Calculated properties

| crystal | symmetry | case | functional | remark | result |
|---|---|---|---|---|---|
| diamond-cubic Ge | Fd-3m | In on Ge's site next to interstitial H, in its lowest form at each charge | HSE06 | - | relaxation volume ΔV_rel of the 0 charge state 20.7 Å^3; minimum dE_f/dε over defect orientations for biaxial tensile strain in the (001) plane, charge state 0 -126 meV/%; maximum dE_f/dε over defect orientations for biaxial tensile strain in the (001) plane, charge state 0 -114 meV/%; minimum ∂E_form/∂ε over orientations, uniaxial tension along [110] with lateral relaxation, charge state 0 -68 meV/%; dE_f/dε for uniaxial stress ∥ [110] (ε > 0 in tension, q = 0, max. over orientations) -55 meV/% |
| a-TiSi₂O₆ | - | reaction Si-O + NH3 → Si-NH2 + H-O of one molecule with one Si-O bond, encounter complex before reaction at one typical 1.61 Å bond, first shell of attacked Si: 4 O, of departing O: 2 Si, angle at O 134° | r2SCAN+rVV10 | a learned potential made the glass; other bonds change too | q_Bader(attacked Si) 3.25 e; Bader charge q(O) of the leaving atom -1.63 e; Bader charge q of the N from the incoming molecule -1.30 e; atoms-in-molecules (AIM) net charge of the transferred hydrogen 0.47 e |
| Ga on Sn's site beside a vacancy of S in free-standing monolayer 1T-SnS2 | - | - | HSE06 | such sites, shapes and spins missed their lab check | spin magnetic moment per supercell, charge state +2 1 Bohr magnetons; nearest-neighbor distance of the Ga atom (to S) in the +2 charge state 2.27 Å; net Bader charge of Ga in the +2 charge state 1.35 e; spin magnetic moment per supercell, charge state +1 0.0 Bohr magnetons; nearest-neighbor distance of the Ga atom (to S) in the +1 charge state 2.30 Å; net Bader charge of Ga in the +1 charge state 1.38 e |
| dissociation step O₂(a) → 2 O(a) over Ir(211) with an adlayer of 1.8 CH₂CHCH₂ per nm² | - | cell cross-section 1.09 nm^2 | rev-vdW-DF2 | not checked against measurements | energy of reaction with all species adsorbed separately -2.45 eV |
| interstitial N atom in the vicinity of the SiO₂/Si₃N₄ interface | - | interface 1, 5.6 Å inside the a-SiO₂, the 0 charge state binding to 1 O and 1 Si, the -1 state to 1 O and 2 Si | TASK | one site in one model; shallow levels aren't counted | stable charge state at the a-Si₃N₄ VBM 0.00 e; thermodynamically stable charge state for E_F at the a-Si₃N₄ CBM -1 e |
| the reaction CF3CO* → CF2CO* + F* on Rh(100) | - | - | harmonic transition-state theory on r2SCAN+rVV10//rev-vdW-DF2 | the same calculation in rev-vdW-DF2 missed its lab check on barriers | 200 °C forward rate constant, log10(k/s⁻¹) 0.9; 300 °C forward rate constant, log10(k/s⁻¹) 3.0; 400 °C forward rate constant, log10(k/s⁻¹) 4.5; log10 of the reverse rate constant in s⁻¹ at 300 °C, per site at unit coverages 1.5 |
| beta-Si3N4 | P63/m | interstitial Ir, charge +1, spin 1, about S6 symmetry, nucleus: N with 3 Si at 1.76 Å and 1 Ir at 2.46 Å, 2.46 Å from the atom with the most spin, mean of 6 alike | r2SCAN on HSE06 geometries | - | quadrupolar coupling constant C_Q for nitrogen-14 -1.10 MHz; net spin within the atom's Voronoi cell 0.074 electrons |
| zinc-blende AlAs | F-43m | Zn on Al's site, in its lowest form at each charge | r²SCAN | not checked against measurements | (−/0) acceptor level above the valence band 0.08 eV; pressure coefficient of the (0/-1) transition level relative to the valence band maximum 1 meV/GPa; pressure derivative of the (0/-1) level depth below the conduction-band minimum -21 meV/GPa |
| R3m InGaZnO₄ with 11.1% of the In atoms replaced by Re (1.4×10²¹ cm⁻³) | - | ordered uncharged dopants in a crystal with separate gallium and zinc layers, r2SCAN-optimized lattice of the undoped material, spin-orbit effects ignored | LAK on r2SCAN geometries | the same calculation in HSE06 missed its lab check | optical effective mass for E ∥ c (pure host, rigid bands, equal electron count) 0.518 m₀; optical mass tensor component normal to c for undoped host bands rigidly filled to the same electron density 0.444 m₀ |
| a parallel bilayer of MgCl2 on PtS2 sliding from AbC AbC to AbC BcA stacking | - | sites lettered from the bottom, anions in capitals, strained to a common lattice | HSE06-D3(BJ) on r2SCAN+rVV10 geometries | not checked against measurements | change in the electrostatic potential jump, upper minus lower vacuum -58.4 mV; switchable out-of-plane polarization P_2D (half the absolute change in dipole per area) 0.259 pC/m |
| amorphous In-Zn oxide (In:Zn = 1:2) | - | Zn atom (neighbours O at 1.88, 1.92, 2.03 and 2.06 Å; nearest metal Zn at 2.82 Å; 2.57 Å from the defect) at interstitial H (charge +1; as a hydroxyl; nearest metals Zn at 2.3 Å, Zn at 2.4 Å, In at 2.5 Å, Zn at 2.5 Å and Zn at 2.6 Å) | LAK on r2SCAN geometries | such values missed their lab check; a learned potential made the glass | C_Q(⁶⁷Zn) -28.2 MHz; electric field gradient asymmetry parameter 0.28 |
| gas-phase ion-pair formation e⁻ + CoCp(CO)(OH2) → CoCp(CO)⁻ + H2O⁺ + e⁻ | - | - | PBE0-D3(BJ)//ωB97X-D3(BJ) | not checked against measurements; a ground state's spin is unsure | reaction threshold energy from thermochemistry at 0 K 11.86 eV |